* CdCl2-type CdBr2, uniaxial strain ∥ [11-20]: +3%: PBE+D3(BJ) (remark: without LO-TO splitting) highest Γ-point phonon frequency 157 1/cm
* Ga [Cmce], uniaxial strain ∥ [100]: +0.5%: PET-OMAD-S (machine-learned potential) elastic strain energy 0.068 meV per atom, uniaxial stress (+ tensile, − compressive) 0.234 GPa